electron-impact fragmentation of Ir(O)H$_2$ gas into the cation Ir(O)H⁺ and the atomic anion H⁻ by CCSD(T)//ωB97X-D3(BJ) (remark: not checked against measurements; some of this molecule's thresholds have a large triples correction) → thermochemical threshold E$_{th}$(0 K) 11.56 eV
low-density amorphous InGaZnO$_4$ (5.53 g/cm³), O atom (bonded to 1 In, 1 Ga and 1 Zn; 3.21 Å from the defect) at an O vacancy holding two H (charge +2; as one H on metal and a hydroxyl; the missing O was bonded to 2 In and 2 Zn; nearest metals In at 1.9 Å, In at 2.1 Å, Zn at 2.4 Å, Zn at 3.1 Å and Ga at 3.6 Å) by DFT-r2SCAN (remark: such values missed their lab check; a learned potential made the glass; the sign means little, as η is near 1) → C_Q(¹⁷O) -3.66 MHz, quadrupole asymmetry parameter η 0.96
a-SiO$_2$ (4.1 OH/nm²), RuO4 adsorbed on a full inhibitor layer of trimethoxy(phenyl)silane (bound by SiPh(OMe)3 + H* → SiC8H11O2* + CH4O; 2.1 per nm²), 1.45 nm² surface unit cell, gas-phase pressure of 10 Pa by transition-state theory on HSE06-D3(BJ)//r²SCAN+rVV10 (remark: not checked against measurements; one patch of a glass that a learned potential made; the slab has a lower form; with estimated vibrations) → log10(θ) at adsorption-desorption equilibrium for the intact molecule, 250 °C, reactions ignored -7.0
dissociation of adsorbed Rh(CH$_2$CHCH$_2$)$_3$ into adsorbed Rh(CH$_2$CHCH$_2$)$_2$(CH$_2$CHCH) and H on NH-precovered Rh(111) (3.8 NH per nm²), slab area 1.57 × 10⁻¹⁴ cm² per cell by harmonic transition-state theory on rev-vdW-DF2 (remark: this method missed its lab check on clean surfaces' barriers; may be too fast, as any rise to the separated fragments isn't counted) → log10 of the rate constant of the forward reaction in s⁻¹ at 200 °C 6.4, log10 of the rate constant of the forward reaction in s⁻¹ at 300 °C 7.6, log10 of the rate constant of the forward reaction in s⁻¹ at 400 °C 8.5
oxygen at the coincidence-lattice interface of molybdenum (110) with the nitrogen-terminated (111) face of TiN, 1 solute per 0.98 nm², 14:13 surface unit cell match, twist angle 0.8°, TiN strain 0.2% and -2.7% by DFT-PBEsol (remark: not checked against measurements; an idealized interface, with no sites tried inside the TiN) → impurity segregation energy at the preferred site with respect to an interstitial position in bulk Mo (negative = exothermic) -1.92 eV
amorphous Al2O3 with 7.2 OH per nm², reaction O-H* + Ru(EtCp)2 → O-Ru(EtCp)* + EtCpH (Ru(EtCp)2 = bis(ethylcyclopentadienyl)ruthenium) at a full inhibitor layer of acetic acid (bound by AcOH + OH* → C2H3O2* + H2O; 5.4 per nm²), 1.11 nm² cell, gas at 10 Pa by transition-state theory on HSE06-D3(BJ)//r²SCAN+rVV10 (remark: not checked against measurements; crowded by its periodic images; from a constrained structure, not a true saddle; one patch of a glass that a learned potential made; the reference layer relaxed to a lower form; the slab has a lower form; with estimated vibrations) → log10(k/s⁻¹) from the adsorbed state at 250 °C -52.3
non-crystalline MgAl$_2$O$_4$, reaction Mg-O + H2O → Mg-OH + H-O of one molecule with one Mg-O bond, for cleavage of one typical Mg–O bond of length 2.2 Å, Mg center bound to 5 O, departing O bound to 2 Al and 2 Mg, angles at O of 90°, 95° and 106° to the bond by transition-state theory on r²SCAN+rVV10 (remark: not checked against measurements; a learned potential made the glass; other bonds change too; no tunnelling or back reaction) → log10 of the attempt frequency in s⁻¹ at 25 °C, including the zero-point energy factor 13.5, log10 of the attempt frequency in s⁻¹ at 400 °C, including the zero-point energy factor 13.3, log10 of the attempt frequency in s⁻¹ at 900 °C, including the zero-point energy factor 13.2
CHC* dissociation into CH* and C* on W(110) by RPBE//rev-vdW-DF2 → barrier height from the adsorbed reactant to the transition state 1.33 eV
a-Ta$_2$O$_5$ (4.7 OH/nm²), reaction O-H* + Ru(EtCp)(NC4H4) → O-Ru(EtCp)* + pyrrole (Ru(EtCp)(NC4H4) = (ethylcyclopentadienyl)(pyrrolyl)ruthenium), 1.27 nm² surface unit cell, gas-phase pressure of 10 Pa by transition-state theory on r²SCAN+rVV10 (remark: not checked against measurements; one patch of a glass that a learned potential made; the slab has a lower form) → E$_A$ (Arrhenius) for volatile product desorption at 250 °C 0.92 eV, log10 of the prefactor of desorption of the gaseous product in s⁻¹ at 250 °C 17.3, log10[k$_{des}$(product) (s⁻¹)] at 250 °C 8.4
reconstructed fluorinated monoclinic HfO$_2$($\bar{1}$11) surface bearing F, after replacement of 4.6 O atoms per nm² with 2 F each, reaction O(surface) + 2 HF(g) → 2 F(surface) + H2O(g), periodic surface cell, 1.31 nm² in area by HSE06//r²SCAN+rVV10 (remark: not checked against measurements; a rebuilt layer, which a real surface needn't reach) → average reaction energy from zero to this coverage -1.21 eV, average reaction energy from 3.1 per nm² to this coverage -1.20 eV
AlN in F-43m, coherent twin boundary on (111), a rotation twin by DFT-r2SCAN → dilatation normal to the fault plane -0.022 Å, change in electron potential energy across the fault in the direction of the cation face 0.249 eV
sublimation 1/2 Ga2(C7H17N2O)2(Me)4(s) → GaC9H23N2O(g) (C7H17N2O has SMILES CN(C)CC([O-])CN(C)C), molecular crystal, space group P-1, 1 formula unit per primitive cell, hypothetical packing copied from the In analogue, an ordered model of a disordered crystal by r²SCAN-D4//rev-vdW-DF2 (remark: the same calculation in rev-vdW-DF2 missed its lab check on differences between like compounds) → static energy of sublimation ΔE$_{sub}$, phonons and molecular vibrations excluded 114.3 kJ/mol, Δ$_{sub}$H at 298 K (approximated by static Δ$_{sub}$E − 2RT) 109.4 kJ/mol
elementary step *HCl → *Cl + *H on Ru(0001) by harmonic transition-state theory on rev-vdW-DF2 (remark: this method missed its lab check on barriers; no saddle was found on the path) → log10 of the rate constant of the forward reaction in s⁻¹ at 200 °C 12.0, log10 of the rate constant of the forward reaction in s⁻¹ at 300 °C 12.3, log10 of the rate constant of the forward reaction in s⁻¹ at 400 °C 12.5, log10(k$_{rev}$/s⁻¹) at 300 °C, per site at unit coverages -3.8, log10 of the reaction probability per incident gas molecule at 300 °C 0.0
Si(100)-(2×1), with one H on each dimer atom, reaction Ru(tmm)(CO)3 → Ru(tmm)(CO)2* + CO (Ru(tmm)(CO)3 = tricarbonyl(trimethylenemethane)ruthenium) at a full inhibitor layer of butylphosphonic acid (bound by BuPO3H2 + H* → PC4H10O3* + H2; 5.1 per nm²), 1.18 nm² cell by HSE06-D3(BJ)//r²SCAN+rVV10 (remark: not checked against measurements; a surface atom is drawn up, over an unknown barrier; from a constrained structure, not a true saddle; its electronic state is in doubt; other bonds change too) → transition-state energy relative to the separated reactants 5.58 eV, activation energy from the adsorbed state 6.01 eV, inhibitor-induced shift in transition-state energy (inhibited minus uninhibited surface, each at its best site) 4.39 eV
the gas-phase reaction NbF3 → NbF2 + F by a collision-limit estimate on ωB97M-V//PBE0-D3(BJ) (remark: not checked against measurements; a ground state's spin is unsure) → log10 of an upper bound on the high-pressure rate constant in s⁻¹ at 200 °C -45.0, log10 of an upper bound on the high-pressure rate constant in s⁻¹ at 300 °C -34.3, log10 of an upper bound on the high-pressure rate constant in s⁻¹ at 400 °C -26.8
gaseous i-C3F7⁻, singlet, anion of: heptafluoroisopropyl radical by ωB97X-D3(BJ) → least positive Hirshfeld charge at a single F center -0.17 e, max. Hirshfeld charge on one F atom -0.11 e, least positive Hirshfeld charge at a single C center -0.30 e, max. Hirshfeld charge on one C atom 0.13 e